monoclinic AlNbO4 by PBEsol (remark: doubtful) → mean electron mass 1.29 m_e
Mg5ZnS2Te4 (space group Cm, no. 8) by r²SCAN → mean electron mass 0.24 m_e
BaSi7P10 (space group P1, no. 1) by r²SCAN → mean electron mass 0.35 m_e
Fr3KBr4 (space group Cmmm, no. 65), ε_[010] = +3%, uniaxial by PBEsol → mean electron mass 0.34 m_e
LaRhH6 (space group R-3m, no. 166) by r²SCAN → mean electron mass 0.59 m_e
KAgGe2H6 (space group Pm, no. 6) by r²SCAN+rVV10 → mean electron mass 0.89 m_e
Li9BiSb2 (space group Immm, no. 71) by mTASK (remark: doubtful) → mean electron mass 0.40 m_e
ScSeCl (space group Pmmn, no. 59) by r²SCAN+D3(BJ) → mean electron mass 1.99 m_e
CB4Cl6O (space group R3m, no. 160) by r²SCAN (remark: doubtful: the result may have an error that comes from the set-up or the analysis) → mean electron mass 2.79 m_e
ordered Mg0.25Cd0.75S0.875Se0.125 (space group P3m1, no. 156) by GLLB-SC → mean electron mass 0.20 m_e
InGaZnO4 (space group R3m, no. 160), strained +3% in shear between [11-20] and [1-100] by mBJ → mean electron mass 0.33 m_e; vs expt.: unstrained InGaZnO4 (amorphous): electron mass 0.34 m_e
Mg3Cd4Se7 (space group R3m, no. 160) by HSE06 → mean electron mass 0.16 m_e
BaSrAgP (space group F-43m) by HLE17 → mean electron mass 0.21 m_e
Sr3Ge2O7 (space group I4/mmm), +1.5% uniaxial strain along [110] by PBEsol → mean electron mass 0.35 m_e
Ti2N2O (space group P-3m1, no. 164) by r²SCAN+D3(BJ) → mean electron mass 0.68 m_e
LuSc3O6 (space group R-3) by PBEsol → mean electron mass 1.33 m_e
ordered In0.25Al0.75As0.25P0.25Sb0.5 (space group I2_12_12_1, no. 24) by r²SCAN → mean electron mass 0.22 m_e
HfV2WO10 (space group P4) by mBJ (remark: doubtful) → mean electron mass 1.38 m_e
MgScAlTe4 (space group I-4, no. 82), ε_[110] = +1%, uniaxial by PBEsol → mean electron mass 0.51 m_e
Ag3P11 (space group Cm, no. 8), under 4.5 GPa pressure by PBEsol → mean electron mass 0.42 m_e
ordered Rb1.5Na0.5S (space group P-4m2, no. 115) by HLE16 → mean electron mass 0.47 m_e
wurtzite BP (space group P63mc), +6.75% shear strain between [1-100] and [11-20] by r²SCAN → mean electron mass 0.31 m_e; vs expt.: unstrained BP (zincblende, F-43m): electron mass 0.67 m_e (300 K)
Ta2O5 (space group C2/m) by MN15-L → mean electron mass 0.69 m_e
BaNb2O6 (space group Pmma, no. 51), +1.6% biaxial strain parallel to (010), zero out-of-plane strain by r²SCAN (remark: doubtful: the result may have an error that comes from the set-up or the analysis) → mean electron mass 0.65 m_e